Calculated properties

At the HSE06 level, an adatom of vanadium on free-standing monolayer 2H-WS2 (remark: not checked against measurements) shows a binding energy of the free neutral atom to the sheet (positive if bound) of 1.08 eV.
According to rev-vdW-DF2, the intralayer interstitial H_i in unsupported monolayer GaSe (remark: its spin or shape changed in this method; not checked against measurements) has a binding energy of the free neutral atom to the sheet (positive if bound) of 0.88 eV.
At the HSE06 level, In adatom on a freestanding 1T-phase PtS2 monolayer (remark: not checked against measurements) shows a binding energy of the free neutral atom to the sheet (positive if bound) of 1.52 eV.
According to rev-vdW-DF2, the intralayer interstitial W_i in unsupported monolayer WSi2N4 (remark: the same atoms are lower as another defect; not checked against measurements) has a binding energy of the free neutral atom to the sheet (positive if bound) of -1.08 eV.
At the r2SCAN+rVV10 level, Re interstitial inside the layer of free-standing monolayer 2H-MoS2 (remark: the same atoms are lower as another defect; not checked against measurements) shows a binding energy of the free neutral atom to the sheet (positive if bound) of 2.71 eV.
According to r2SCAN+rVV10, the adsorbed Al atom on suspended monolayer SnSe with the puckered, black-phosphorus-like structure (remark: not checked against measurements) has a binding energy of the free neutral atom to the sheet (positive if bound) of 1.89 eV.
According to HSE06, the F adatom at the Se surface of suspended single-layer Janus 2H-WSSe (remark: not checked against measurements) has a binding energy of the free neutral atom to the sheet (positive if bound) of 1.13 eV.
According to HSE06, free-standing BiOCl monolayer with an H adatom (remark: the same atoms are lower as another defect; not checked against measurements) has a binding energy of the free neutral atom to the sheet (positive if bound) of 0.01 eV.